Calculated properties

## cubic perovskite CsTaO3
r²SCAN results
density: 8.65 g/cm³
energy above competing phases: 239 meV/atom
cohesive energy: 6.05 eV/atom

## actinium magnesium zirconium oxide Ac2MgZrO6 [R-3]
r²SCAN results
density: 8.03 g/cm³
cohesive energy: 6.74 eV/atom

## potassium lithium aluminum chloride K2LiAlCl6 [Fm-3m]
r2SCAN+rVV10 results
density: 2.39 g/cm³
energy above competing phases: 19 meV/atom
cohesive energy: 3.62 eV/atom

## K-Na compound KNa [P63/mmc]
r²SCAN results
density: 0.92 g/cm³
cohesive energy: 0.95 eV/atom
states at Fermi level: 0.611 per eV per atom

## copper gallium germanide CuGaGe [F-43m]
r²SCAN results
density: 7.00 g/cm³
cohesive energy: 3.51 eV/atom
states at Fermi level: 0.293 per eV per atom

## titanium molybdenum phosphide TiMoP2 [P-6m2]
PBEsol results
density: 5.94 g/cm³
states at Fermi level: 0.16 per eV per atom

## Lu-Cu-Pb compound Lu2Cu2Pb [Cmmm]
r2SCAN+rVV10 results
density: 11.24 g/cm³
cohesive energy: 4.51 eV/atom
states at Fermi level: 0.605 per eV per atom

## LaTi2O5F [Cm]
r²SCAN results
density: 4.59 g/cm³
cohesive energy: 6.75 eV/atom

## HfZr3OBr4 [R3m]
r2SCAN+rVV10 results
density: 6.33 g/cm³
energy above competing phases: 23 meV/atom
cohesive energy: 5.37 eV/atom
states at Fermi level: 0.12 per eV per atom

## gallium selenide GaSe [C2/m]
r2SCAN+rVV10 results
density: 5.00 g/cm³
energy above competing phases: 17 meV/atom
cohesive energy: 3.53 eV/atom
lab value: GaSe (hexagonal): density 5.03 g/cm³ (300 K)

## BiSF [P212121]
r2SCAN+rVV10 results
density: 7.52 g/cm³
cohesive energy: 3.55 eV/atom

## Ti2InC MAX phase
r²SCAN results
density: 6.15 g/cm³
energy above competing phases: -42 meV/atom
cohesive energy: 5.64 eV/atom
states at Fermi level: 0.28 per eV per atom
lab value: density 6.19 g/cm³ (X-ray diffraction)